First-principles data

## reaction Ru(hfac)2(CO)* → Ru(hfac)(CO)* + hfac* on Ru(0001), hfac: hexafluoroacetylacetonate
rev-vdW-DF2 results
remark: the saddle has no imaginary mode on a rigid slab
d(Ru–O) at the transition state for the bond being cleaved: 2.59 Å
net Bader charge on the adsorbate in the activated complex: -2.21 e
zero-point vibrational energy correction to the forward reaction barrier: -0.06 eV